DFT results

With r2SCAN+rVV10//rev-vdW-DF2, we obtain for fluorine transfer to the surface (MoF<sub>4</sub>* → MoF<sub>3</sub>* + F*) on Si-terminated Mo<sub>3</sub>Si(110) with an initial Si adatom density of 17.7 nm⁻² (1.35 nm² cell) (remark: the same calculation in rev-vdW-DF2 missed its lab check on clean surfaces' barriers; an adsorbed state may be short-lived; the surface itself rearranges; the search may have missed a lower arrangement of the layer; no saddle, as the path falls straight to the products; the top lies below the separated reactants or products) an energy of the proposed path's top above the separately adsorbed products of 1.34 eV.